At the r2SCAN+rVV10 level, a free-standing (101) film of 5 cation layers cut from tetragonal (P42/nmc) Hf0.5Zr0.5O2 (indexed on a 3.6 × 3.6 × 5.2 Å cell, Hf and Zr in alternate planes, with 2 × (O replaced by 2 F) on each face per 45 Å² cell) (remark: not checked against measurements) shows a mean bond length in cation layer 1 (counted from the face with the higher vacuum level) of 2.077 Å, a mean bond length in cation layer 2 (counted from the face with the higher vacuum level) of 2.135 Å, a mean bond length in cation layer 3 (counted from the face with the higher vacuum level) of 2.140 Å, a mean bond length in cation layer 4 (counted from the face with the higher vacuum level) of 2.135 Å and a mean bond length in cation layer 5 (counted from the face with the higher vacuum level) of 2.078 Å.
At the r2SCAN+rVV10 level, an unsupported 12-cation-layer HfO2 (011) slab cleaved from the centrosymmetric orthorhombic Pbcn phase (indexing cell: 4.9 × 5.7 × 5.2 Å, adsorbates: none) (remark: not checked against measurements) shows a mean bond length in cation layer 1 (counted from the surface, mean of both faces) of 2.010 Å, a mean bond length in cation layer 2 (counted from the surface, mean of both faces) of 2.059 Å, a mean bond length in cation layer 3 (counted from the surface, mean of both faces) of 2.087 Å, a mean bond length in cation layer 4 (counted from the surface, mean of both faces) of 2.079 Å, a mean bond length in cation layer 5 (counted from the surface, mean of both faces) of 2.079 Å and a mean bond length in cation layer 6 (counted from the surface, mean of both faces) of 2.082 Å.
According to r2SCAN+rVV10, a free-standing (011) film of 8 cation layers cut from monoclinic (P21/c) ZrO2 (with 1 × (O replaced by 2 Cl) on each face per 38 Å² cell) (remark: not checked against measurements) has a mean bond length in cation layer 1 (counted from the surface, mean of both faces) of 2.183 Å, a mean bond length in cation layer 2 (counted from the surface, mean of both faces) of 2.135 Å, a mean bond length in cation layer 3 (counted from the surface, mean of both faces) of 2.141 Å and a mean bond length in cation layer 4 (counted from the surface, mean of both faces) of 2.141 Å.
According to r2SCAN+rVV10, a free-standing (-201) nanosheet of β-Ga2O3 (C2/m) containing 6 layers of cations (indexing cell 12.2 × 3.0 × 5.8 Å, surface cell 2×1, H2O coverage per face: 2 per 45 Å²) (remark: not checked against measurements) has a mean bond length in cation layer 1 (counted from the surface, mean of both faces) of 1.926 Å, a mean bond length in cation layer 2 (counted from the surface, mean of both faces) of 1.922 Å and a mean bond length in cation layer 3 (counted from the surface, mean of both faces) of 1.932 Å.